Simulation summary

[Boltzmann equation in the hybrid HSE06] stannite CuGaS4Zn2: off-diagonal share of the lattice thermal conductivity at 300 K in an HSE06 BTE calculation = 1.35 %, anisotropy factor κ_lat(max)/κ_lat(min) at T = 300 K from the BTE with the HSE06 hybrid functional = 1.08, lattice thermal conductivity along the least conductive direction at 300 K (BTE, HSE06) = 14.40 W m⁻¹ K⁻¹, average phonon linewidth-to-frequency ratio at 300 K from the Boltzmann transport equation with HSE06 = 2.61 %, average lattice thermal conductivity at 300 K (HSE06) = 14.8 W m⁻¹ K⁻¹
[Boltzmann equation in the hybrid HSE06] stannite-type Ag2S4SnZn: off-diagonal share of the lattice thermal conductivity at 300 K in an HSE06 BTE calculation = 5.99 %, anisotropy factor κ_lat(max)/κ_lat(min) at T = 300 K from the BTE with the HSE06 hybrid functional = 1.34, lattice thermal conductivity along the least conductive direction at 300 K (BTE, HSE06) = 1.67 W m⁻¹ K⁻¹, average phonon linewidth-to-frequency ratio at 300 K from the Boltzmann transport equation with HSE06 = 3.28 %, average lattice thermal conductivity at 300 K (HSE06) = 2.04 W m⁻¹ K⁻¹
[Boltzmann equation in the hybrid HSE06] LiPSn in R-3m: off-diagonal share of the lattice thermal conductivity at 300 K in an HSE06 BTE calculation = 3.82 %, average phonon linewidth-to-frequency ratio at 300 K from the Boltzmann transport equation with HSE06 = 2.71 %
[Boltzmann equation in the hybrid HSE06] Al3Os in P42/mnm: off-diagonal share of the lattice thermal conductivity at 300 K in an HSE06 BTE calculation = 1.68 %, anisotropy factor κ_lat(max)/κ_lat(min) at T = 300 K from the BTE with the HSE06 hybrid functional = 1.31, lattice thermal conductivity along the least conductive direction at 300 K (BTE, HSE06) = 9.35 W m⁻¹ K⁻¹, average phonon linewidth-to-frequency ratio at 300 K from the Boltzmann transport equation with HSE06 = 1.05 %, average lattice thermal conductivity at 300 K (HSE06) = 11.28 W m⁻¹ K⁻¹
[Boltzmann equation in the hybrid HSE06] wurtsalt N2ZnZr: off-diagonal share of the lattice thermal conductivity at 300 K in an HSE06 BTE calculation = 2.48 %, anisotropy factor κ_lat(max)/κ_lat(min) at T = 300 K from the BTE with the HSE06 hybrid functional = 1.07, lattice thermal conductivity along the least conductive direction at 300 K (BTE, HSE06) = 8.87 W m⁻¹ K⁻¹, average phonon linewidth-to-frequency ratio at 300 K from the Boltzmann transport equation with HSE06 = 2.99 %, average lattice thermal conductivity at 300 K (HSE06) = 9.3 W m⁻¹ K⁻¹
[Boltzmann equation in the hybrid HSE06+D3] InGeTe in R-3m (remark: relaxed again to a volume 8% smaller than its try's): off-diagonal share of the lattice thermal conductivity at 300 K in an HSE06 BTE calculation = 0.34 %, average phonon linewidth-to-frequency ratio at 300 K from the Boltzmann transport equation with HSE06 = 0.53 %
[Boltzmann equation in the hybrid HSE06] perovskite BiO3Sr: off-diagonal share of the lattice thermal conductivity at 300 K in an HSE06 BTE calculation = 33.85 %, anisotropy factor κ_lat(max)/κ_lat(min) at T = 300 K from the BTE with the HSE06 hybrid functional = 1.06, lattice thermal conductivity along the least conductive direction at 300 K (BTE, HSE06) = 1.73 W m⁻¹ K⁻¹, average phonon linewidth-to-frequency ratio at 300 K from the Boltzmann transport equation with HSE06 = 6.08 %, direction-averaged lattice thermal conductivity κ_lat at 300 K from the HSE06 phonon BTE = 1.78 W m⁻¹ K⁻¹, HSE06 mean lattice thermal conductivity κ_lat at 300 K including boundary scattering in 20 nm grains = 1.32 W m⁻¹ K⁻¹
[Boltzmann equation in the hybrid HSE06] Al2O7Si2 in C2/c: off-diagonal share of the lattice thermal conductivity at 300 K in an HSE06 BTE calculation = 2.53 %, anisotropy factor κ_lat(max)/κ_lat(min) at T = 300 K from the BTE with the HSE06 hybrid functional = 1.19, lattice thermal conductivity along the least conductive direction at 300 K (BTE, HSE06) = 20.17 W m⁻¹ K⁻¹, average phonon linewidth-to-frequency ratio at 300 K from the Boltzmann transport equation with HSE06 = 0.75 %, direction-averaged lattice thermal conductivity κ_lat at 300 K from the HSE06 phonon BTE = 21.84 W m⁻¹ K⁻¹, HSE06 mean lattice thermal conductivity κ_lat at 300 K including boundary scattering in 20 nm grains = 6.03 W m⁻¹ K⁻¹
[Boltzmann equation in the hybrid HSE06] Hg4MgTe5 in I-4m2: off-diagonal share of the lattice thermal conductivity at 300 K in an HSE06 BTE calculation = 7.61 %, average phonon linewidth-to-frequency ratio at 300 K from the Boltzmann transport equation with HSE06 = 4.68 %
[Boltzmann equation in the hybrid HSE06] Bi3Fe3O12SrTi in R3: off-diagonal share of the lattice thermal conductivity at 300 K in an HSE06 BTE calculation = 34.21 %, HSE06 average phonon linewidth-to-frequency ratio at 300 K = 5.2 %
[Boltzmann equation in the hybrid HSE06] Ca6O8Ti in Fm-3m: off-diagonal share of the lattice thermal conductivity at 300 K in an HSE06 BTE calculation = 7.30 %, anisotropy factor κ_lat(max)/κ_lat(min) at T = 300 K from the BTE with the HSE06 hybrid functional = 1.00, lattice thermal conductivity along the least conductive direction at 300 K (BTE, HSE06) = 7.55 W m⁻¹ K⁻¹, average phonon linewidth-to-frequency ratio at 300 K from the Boltzmann transport equation with HSE06 = 2.28 %, average lattice thermal conductivity at 300 K (HSE06) = 7.55 W m⁻¹ K⁻¹
[Boltzmann equation in the hybrid HSE06] CoAs2O6 in P-31m: off-diagonal share of the lattice thermal conductivity at 300 K in an HSE06 BTE calculation = 1.30 %, average phonon linewidth-to-frequency ratio at 300 K from the Boltzmann transport equation with HSE06 = 0.93 %
[Boltzmann equation in the hybrid HSE06] InK2NaSb2 in Cmce: off-diagonal share of the lattice thermal conductivity at 300 K in an HSE06 BTE calculation = 10.56 %, anisotropy factor κ_lat(max)/κ_lat(min) at T = 300 K from the BTE with the HSE06 hybrid functional = 2.20, lattice thermal conductivity along the least conductive direction at 300 K (BTE, HSE06) = 0.68 W m⁻¹ K⁻¹, HSE06 average phonon linewidth-to-frequency ratio at 300 K = 2.0 %, average lattice thermal conductivity at 300 K (HSE06) = 1.2 W m⁻¹ K⁻¹
[Boltzmann equation in the hybrid HSE06] MgN2Zr in I41/amd: off-diagonal share of the lattice thermal conductivity at 300 K in an HSE06 BTE calculation = 3.58 %, anisotropy factor κ_lat(max)/κ_lat(min) at T = 300 K from the BTE with the HSE06 hybrid functional = 1.23, lattice thermal conductivity along the least conductive direction at 300 K (BTE, HSE06) = 11.04 W m⁻¹ K⁻¹, average phonon linewidth-to-frequency ratio at 300 K from the Boltzmann transport equation with HSE06 = 1.71 %, average lattice thermal conductivity at 300 K (HSE06) = 12.7 W m⁻¹ K⁻¹
[Boltzmann equation in the hybrid HSE06] beta-HfMo2O8 in C2/c: off-diagonal share of the lattice thermal conductivity at 300 K in an HSE06 BTE calculation = 16.39 %, anisotropy factor κ_lat(max)/κ_lat(min) at T = 300 K from the BTE with the HSE06 hybrid functional = 1.56, lattice thermal conductivity along the least conductive direction at 300 K (BTE, HSE06) = 1.95 W m⁻¹ K⁻¹, average phonon linewidth-to-frequency ratio at 300 K from the Boltzmann transport equation with HSE06 = 2.62 %, average lattice thermal conductivity at 300 K (HSE06) = 2.47 W m⁻¹ K⁻¹
[Boltzmann equation in the hybrid HSE06] O6PdSrTe in P312: off-diagonal share of the lattice thermal conductivity at 300 K in an HSE06 BTE calculation = 1.38 %, anisotropy factor κ_lat(max)/κ_lat(min) at T = 300 K from the BTE with the HSE06 hybrid functional = 2.99, κ_L along the lowest-κ_L direction (HSE06, 300 K) = 4.84 W m⁻¹ K⁻¹, average phonon linewidth-to-frequency ratio at 300 K from the Boltzmann transport equation with HSE06 = 0.69 %, direction-averaged lattice thermal conductivity κ_lat at 300 K from the HSE06 phonon BTE = 11.25 W m⁻¹ K⁻¹
[Boltzmann equation in the hybrid HSE06] CClLa2N3 in Cmmm: off-diagonal share of the lattice thermal conductivity at 300 K in an HSE06 BTE calculation = 10.85 %, anisotropy factor κ_lat(max)/κ_lat(min) at T = 300 K from the BTE with the HSE06 hybrid functional = 2.62, lattice thermal conductivity along the least conductive direction at 300 K (BTE, HSE06) = 1.78 W m⁻¹ K⁻¹, average phonon linewidth-to-frequency ratio at 300 K from the Boltzmann transport equation with HSE06 = 2.69 %, average lattice thermal conductivity at 300 K (HSE06) = 2.84 W m⁻¹ K⁻¹
[Boltzmann equation in the hybrid HSE06] Ba3MoN3 in P63/m: off-diagonal share of the lattice thermal conductivity at 300 K in an HSE06 BTE calculation = 6.18 %, average phonon linewidth-to-frequency ratio at 300 K from the Boltzmann transport equation with HSE06 = 3.85 %
[Boltzmann equation in the hybrid HSE06] AgInSTe in I212121: off-diagonal share of the lattice thermal conductivity at 300 K in an HSE06 BTE calculation = 9.93 %, HSE06 anisotropy ratio (max/min) of the lattice thermal conductivity at 300 K = 1.08, κ_L along the lowest-κ_L direction (HSE06, 300 K) = 0.87 W m⁻¹ K⁻¹, HSE06 average phonon linewidth-to-frequency ratio at 300 K = 4.7 %, direction-averaged lattice thermal conductivity κ_lat at 300 K from the HSE06 phonon BTE = 0.91 W m⁻¹ K⁻¹
[Boltzmann equation in the hybrid HSE06] Al6Ge5 in R-3c: off-diagonal share of the lattice thermal conductivity at 300 K in an HSE06 BTE calculation = 4.33 %, anisotropy factor κ_lat(max)/κ_lat(min) at T = 300 K from the BTE with the HSE06 hybrid functional = 1.16, lattice thermal conductivity along the least conductive direction at 300 K (BTE, HSE06) = 6.07 W m⁻¹ K⁻¹, average phonon linewidth-to-frequency ratio at 300 K from the Boltzmann transport equation with HSE06 = 1.97 %, average lattice thermal conductivity at 300 K (HSE06) = 6.39 W m⁻¹ K⁻¹
[Boltzmann equation in the hybrid HSE06] Ca2O8Sn3 in P63mc: off-diagonal share of the lattice thermal conductivity at 300 K in an HSE06 BTE calculation = 5.15 %, HSE06 anisotropy ratio (max/min) of the lattice thermal conductivity at 300 K = 1.86, κ_L along the lowest-κ_L direction (HSE06, 300 K) = 4.71 W m⁻¹ K⁻¹, HSE06 average phonon linewidth-to-frequency ratio at 300 K = 1.5 %, direction-averaged lattice thermal conductivity κ_lat at 300 K from the HSE06 phonon BTE = 7.42 W m⁻¹ K⁻¹
[Boltzmann equation in the hybrid HSE06] Al2Ca3O6 in I4/mmm: off-diagonal share of the lattice thermal conductivity at 300 K in an HSE06 BTE calculation = 11.97 %, anisotropy factor κ_lat(max)/κ_lat(min) at T = 300 K from the BTE with the HSE06 hybrid functional = 1.84, κ_L along the lowest-κ_L direction (HSE06, 300 K) = 4.37 W m⁻¹ K⁻¹, average phonon linewidth-to-frequency ratio at 300 K from the Boltzmann transport equation with HSE06 = 2.91 %, direction-averaged lattice thermal conductivity κ_lat at 300 K from the HSE06 phonon BTE = 6.83 W m⁻¹ K⁻¹
[Boltzmann equation in the hybrid HSE06] defect chalcopyrite ZnGa2Te4 in I-4: off-diagonal share of the lattice thermal conductivity at 300 K in an HSE06 BTE calculation = 0.77 %, anisotropy factor κ_lat(max)/κ_lat(min) at T = 300 K from the BTE with the HSE06 hybrid functional = 1.22, lattice thermal conductivity along the least conductive direction at 300 K (BTE, HSE06) = 4.88 W m⁻¹ K⁻¹, average phonon linewidth-to-frequency ratio at 300 K from the Boltzmann transport equation with HSE06 = 0.84 %, direction-averaged lattice thermal conductivity κ_lat at 300 K from the HSE06 phonon BTE = 5.24 W m⁻¹ K⁻¹, HSE06 mean lattice thermal conductivity κ_lat at 300 K including boundary scattering in 20 nm grains = 1.35 W m⁻¹ K⁻¹
[Boltzmann equation in the hybrid HSE06] DyTaO4 in C2/c: off-diagonal share of the lattice thermal conductivity at 300 K in an HSE06 BTE calculation = 6.65 %, anisotropy factor κ_lat(max)/κ_lat(min) at T = 300 K from the BTE with the HSE06 hybrid functional = 1.60, κ_L along the lowest-κ_L direction (HSE06, 300 K) = 4.24 W m⁻¹ K⁻¹, average phonon linewidth-to-frequency ratio at 300 K from the Boltzmann transport equation with HSE06 = 2.20 %, direction-averaged lattice thermal conductivity κ_lat at 300 K from the HSE06 phonon BTE = 5.66 W m⁻¹ K⁻¹
[Boltzmann equation in the hybrid HSE06] ZnMnO3 in R-3: off-diagonal share of the lattice thermal conductivity at 300 K in an HSE06 BTE calculation = 3.27 %, HSE06 average phonon linewidth-to-frequency ratio at 300 K = 1.5 %
[Boltzmann equation in the hybrid HSE06] BaN8Si6 in Imm2: off-diagonal share of the lattice thermal conductivity at 300 K in an HSE06 BTE calculation = 1.51 %, average phonon linewidth-to-frequency ratio at 300 K from the Boltzmann transport equation with HSE06 = 0.53 %, average lattice thermal conductivity at 300 K (HSE06) = 21.0 W m⁻¹ K⁻¹
[Boltzmann equation in the hybrid HSE06] inverse spinel Cd2O4Sn in Imma: off-diagonal share of the lattice thermal conductivity at 300 K in an HSE06 BTE calculation = 4.00 %, anisotropy factor κ_lat(max)/κ_lat(min) at T = 300 K from the BTE with the HSE06 hybrid functional = 1.32, lattice thermal conductivity along the least conductive direction at 300 K (BTE, HSE06) = 8.07 W m⁻¹ K⁻¹, average phonon linewidth-to-frequency ratio at 300 K from the Boltzmann transport equation with HSE06 = 2.00 %, direction-averaged lattice thermal conductivity κ_lat at 300 K from the HSE06 phonon BTE = 9.20 W m⁻¹ K⁻¹, HSE06 mean lattice thermal conductivity κ_lat at 300 K including boundary scattering in 20 nm grains = 3 W m⁻¹ K⁻¹
[Boltzmann equation in the hybrid HSE06] ilmenite-type MgGeO3 in R-3: off-diagonal share of the lattice thermal conductivity at 300 K in an HSE06 BTE calculation = 2.35 %, anisotropy factor κ_lat(max)/κ_lat(min) at T = 300 K from the BTE with the HSE06 hybrid functional = 1.29, lattice thermal conductivity along the least conductive direction at 300 K (BTE, HSE06) = 13.68 W m⁻¹ K⁻¹, average phonon linewidth-to-frequency ratio at 300 K from the Boltzmann transport equation with HSE06 = 1.21 %, direction-averaged lattice thermal conductivity κ_lat at 300 K from the HSE06 phonon BTE = 16.29 W m⁻¹ K⁻¹, HSE06 mean lattice thermal conductivity κ_lat at 300 K including boundary scattering in 20 nm grains = 5.61 W m⁻¹ K⁻¹
[Boltzmann equation in the hybrid HSE06] CuScSe2 in R3m: off-diagonal share of the lattice thermal conductivity at 300 K in an HSE06 BTE calculation = 6.16 %, anisotropy factor κ_lat(max)/κ_lat(min) at T = 300 K from the BTE with the HSE06 hybrid functional = 1.37, lattice thermal conductivity along the least conductive direction at 300 K (BTE, HSE06) = 1.93 W m⁻¹ K⁻¹, average phonon linewidth-to-frequency ratio at 300 K from the Boltzmann transport equation with HSE06 = 6.92 %, average lattice thermal conductivity at 300 K (HSE06) = 2.41 W m⁻¹ K⁻¹
[Boltzmann equation in the hybrid HSE06] triclinic NiO6V2: off-diagonal share of the lattice thermal conductivity at 300 K in an HSE06 BTE calculation = 12.77 %, HSE06 average phonon linewidth-to-frequency ratio at 300 K = 2.0 %
[Boltzmann equation in the hybrid HSE06] Al4GaSb5 in Imm2: off-diagonal share of the lattice thermal conductivity at 300 K in an HSE06 BTE calculation = 0.46 %, anisotropy factor κ_lat(max)/κ_lat(min) at T = 300 K from the BTE with the HSE06 hybrid functional = 1.32, lattice thermal conductivity along the least conductive direction at 300 K (BTE, HSE06) = 33.96 W m⁻¹ K⁻¹, average phonon linewidth-to-frequency ratio at 300 K from the Boltzmann transport equation with HSE06 = 0.29 %, direction-averaged lattice thermal conductivity κ_lat at 300 K from the HSE06 phonon BTE = 39.33 W m⁻¹ K⁻¹, HSE06 mean lattice thermal conductivity κ_lat at 300 K including boundary scattering in 20 nm grains = 3.98 W m⁻¹ K⁻¹
[Boltzmann equation in the hybrid HSE06+D3] Pt2Se3 in R-3m (remark: relaxed again to a c axis 11% shorter than its try's): off-diagonal share of the lattice thermal conductivity at 300 K in an HSE06 BTE calculation = 1.26 %, average phonon linewidth-to-frequency ratio at 300 K from the Boltzmann transport equation with HSE06 = 0.30 %